cubic HgSe2 in No. 205 | r²SCAN+rVV10 | average volume per atom: 25 A^3/atom
PrScCdH7 in C2/m, no spin | r²SCAN+rVV10 | ΔHf: -0.4 eV per atom